First-principles data

Compound	Space group	System	Functional	Remark	Result	experiment
MnPt<sub>3</sub>Pd	Imm2	-	MACE-MPA-0 (machine-learned potential)	not the ground state	formation enthalpy -0.23 eV per atom	-
HfSi<sub>2</sub>C<sub>3</sub>	P3m1	external pressure of 6 GPa	DFT-r2SCAN	-	cell volume per atom 11.8 Å³ per atom	-
La<sub>2</sub>Pd<sub>4</sub>P<sub>3</sub>	I-4m2	-	optB86b-vdW	-	DOS near E<sub>F</sub> (about ±0.2 eV) 0.216 states/eV per atom	-
MgRuCuZn	Pmmm	under biaxial strain of +1.2% in the (001) plane	DFT-HSE06	-	DOS near E<sub>F</sub> (about ±0.2 eV) 0.249 states/eV per atom; ⟨v<sub>F</sub>⟩ 7.336 10⁵ m/s	-
ScBiO2	R-3m	-	DFT-PBEsol	-	formation enthalpy -2.45 eV per atom	-
Hf<sub>4</sub>ZrTiS<sub>2</sub>Se<sub>10</sub>	P1	-	rev-vdW-DF2	-	cell volume per atom 24.0 Å³ per atom	-
NiGeO<sub>3</sub>	R-3	cell parameters taken from NiTiO<sub>3</sub>	DFT-PBEsol	-	largest on-site spin moment 1.534 μ_B	-
Cu2CdSiS4	Pmn21	-	HSE12	-	theoretical lowest direct bandgap 2.773 eV; median optical transition energy 7.393 eV	band gap 2.45 eV (orthorhombic)
ThTlAuSe3	Cmcm	-	BEEF-vdW	-	energy at which optical absorption first reaches 10 per micrometre 2.208 eV; reflectance at 589 nm 36.44 %; refractive index at a wavelength of 589 nm 4.028; extinction coefficient κ (λ = 589 nm) 0.260; refractive index at a wavelength of 193 nm 1.746; extinction coefficient κ (λ = 193 nm) 1.794	-
CuInBr<sub>4</sub>	C2/m	+2.4% (100) biaxial strain, out-of-plane dimension fixed	r²SCAN+D3(BJ)	-	strain energy 6.780 meV per atom; average in-plane stress (tensile positive) 1.697 GPa	-
Pd<sub>5</sub>Au<sub>2</sub>Cu	I4/mmm	-	DFT-PBEsol	-	cell volume per atom 14.8 Å³ per atom	-
Pt2In3	P-3m1	-4.5% uniaxial strain along [0001], other dimensions held	PET-OMAD-S (machine-learned potential)	-	strain energy 32.03 meV per atom; uniaxial normal stress (compression negative) -12.78 GPa	-